DFT results

## Ni3In7 in Im-3m, cubic, neutral indium monovacancy (V_{In}) (7-fold site), 40-atom cell
HSE06 results
mean density of states in a window of roughly ±0.4 eV centred on EF: 0.275 states/eV per atom

## Cu2SiS3 in Imm2, orthorhombic
PET-OMat-S+D3(BJ) (machine-learned potential) results
E_f: -0.5 eV atom⁻¹

## La2CoPd3Ge4 in P4mm, tetragonal, substitutional calcium impurity at the lanthanum site (Ca_{La}) (18-fold site), 1 in 8
PBEsol results
mean density of states in a window of roughly ±0.4 eV centred on EF: 0.654 states/eV per atom

## ZrS2I2, substitutional tellurium impurity at the sulfur site (Te_{S}) (site 2 of 2) in a sheet, 1 in 12
PET-OMat-S (machine-learned potential) results
ΔE_sub: 0.7 eV

## LiBaBO3 in P21/c, Zn substituting for B, 1 in 8
PBEsol results
net spin magnetization integrated over the cell: 1 Bohr magnetons
largest local spin magnetic moment μ_spin: 0.249 Bohr magnetons

## Hf3Au5 in P4/mmm, tetragonal, (110)-oriented surface, 12.4 Å film
PBEsol results
workfunction: 4.5 eV

## Ti3Co2Al3 in P-62m, neutral Ti vacancy, 24-atom cell, from the pure elements
LDA results
remark: doubtful: it includes the strain energy of another functional's geometry
ΔEf: 3.7 eV

## Co4Zn in I4/m, tetragonal, (101)-oriented surface, 8.9 Å film
r2SCAN results
net magnetic moment μ: 1.5 μB/atom

## Cd4S3Se in C2/m, monoclinic, substitutional chlorine impurity at the sulfur site (Cl_{S}) (site 2 of 2), 1 in 12
PBEsol results
ΔE_sub: -0.9 eV

## Y2BiO2 in I4/mmm, tetragonal, substitutional zirconium impurity at the bismuth site (Zr_{Bi}), 1 in 5
r2SCAN+SOC results
remark: doubtful: it includes the strain energy of another functional's geometry
ΔE_sub: 2.6 eV

## TiIrAl3 in Pm-3m, cubic
PBEsol results
mean density of states in a window of roughly ±0.4 eV centred on EF: 0.861 states/eV per atom
spin polarization near the Fermi level: 17.89 %
largest local spin magnetic moment μ_spin: 0.272 Bohr magnetons

## Mg2Hf3TiO10 in Cm, monoclinic
r2SCAN-L results
remark: doubtful: it includes the strain energy of another functional's geometry
enthalpy of mixing ΔH_mix from the Cmcm end members MgTi2O5 and MgHf2O5: 10.02 meV per atom

## Ca2MnBiO6 in C2/m, (010) surface, 5.6 Å film
r2SCAN+rVV10 results
remark: not the ground state
surface energy per unit area: 0.9 J m-2

## MgMoN2 in P63/mmc, Lu substituting for Mg, 1 in 8
r2SCAN results
unit-cell parameter a: 2.944 Å
c-axis length: 10.55 Å
average distance from the dopant site to its 6 nearest neighbors: 2.223 Å
change in cell volume per atom: 2.592 %

## Pt5PbSi in P4/mmm, tetragonal, neutral platinum monovacancy (V_{Pt}) (11-fold site), 28-atom cell
HSE06 results
mean density of states in a window of roughly ±0.4 eV centred on EF: 0.154 states/eV per atom

## Ge8SSe6Te in P1, triclinic, neutral lithium interstitial (Li_{i}), 32-atom cell, from the pure elements
PBEsol results
remark: doubtful
ΔEf: 0.0 eV

## CrCu8 in I4/mmm, tetragonal, (001)-oriented surface, 3.6 Å film
HSEsol results
mean density of states in a window of roughly ±0.2 eV centred on EF: 0.298 states/eV per atom
largest local spin magnetic moment μ_spin: 4.073 Bohr magnetons

## CaAgCuSi2, thin (100)-oriented layer, about 8 Å thick, with Cd for the outermost Ag
HISS results
calculated band gap: 0.0 eV

## Ba3MgO in Pm-3m, Li substituting for Mg, 1 in 8
vdW-DF3-opt1 results
mean density of states in a window of roughly ±0.4 eV centred on EF: 0.951 states/eV per atom

## In2Al5As7 in Cm, monoclinic
r2SCAN results
unit-cell parameter a: 13.58 Å
b lattice parameter: 4.096 Å
c-axis length: 12.30 Å

## V16SiC4 in C2/m, monoclinic
BLYP results
mean density of states in a window of roughly ±0.4 eV centred on EF: 0.815 states/eV per atom

## La8Bi2SbAs3Te2 in P-1
r2SCAN results
mean density of states in a window of roughly ±0.4 eV centred on EF: 0.315 states/eV per atom
enthalpy of mixing ΔH_mix from the P-1 end members La4BiAs2Te and La4BiSb2Te: 17.75 meV per atom

## Ti4W4Co4Ni3Pt in Immm, orthorhombic
r2SCAN results
E_f: -0.1 eV atom⁻¹

## Mg3AuN in Pm-3m, neutral Mg interstitial, 40-atom cell
r2SCAN results
remark: doubtful
mean density of states in a window of roughly ±0.4 eV centred on EF: 0.288 states/eV per atom

## InBi3Te4 in I4/mmm, tetragonal, (100)-oriented surface, 9.6 Å film
HSE06 results
workfunction: 4.2 eV

## SrCaNI in R-3m, rhombohedral, (11-20)-oriented surface, 7.7 Å film
PBEsol results
EA: 2.1 eV

## CoAgCu4 in P4mm, tetragonal, neutral antisite silver on the cobalt sublattice (Ag_{Co}), 54-atom cell, from the pure elements
r2SCAN+rVV10 results
remark: doubtful: it includes the strain energy of another functional's geometry
ΔEf: -0.1 eV

## L10 NiPt in P4/mmm, Nb substituting for Ni, 1 in 16
r2SCAN results
mean density of states in a window of roughly ±0.4 eV centred on EF: 1.011 states/eV per atom
spin polarization near the Fermi level: -56.27 %
net spin magnetization integrated over the cell: 17.39 Bohr magnetons
largest local spin magnetic moment μ_spin: 0.958 Bohr magnetons

## LaPtGa3 in I4mm
MACE-MPA-0 (machine-learned potential) results
Voigt–Reuss–Hill shear modulus: 35.71 GPa
Young's modulus (Voigt–Reuss–Hill average): 93.79 GPa
C11: 122.1 GPa
C12: 49.55 GPa
C13: 68.90 GPa
C33: 143.3 GPa

## TiNi3Zn2 in P4/mmm, tetragonal, (101)-oriented surface, 10.5 Å film
LDA results
remark: doubtful: it includes the strain energy of another functional's geometry
surface energy per unit area: 2.9 J m-2

## Au4Si in I-42m, (110) surface, 8.0 Å film
HSE06 results
remark: doubtful
workfunction: 4.4 eV

## Hg4SSe2Te in I-42m, tetragonal
PBEsol results
calculated HOMO-LUMO gap: 0.000 eV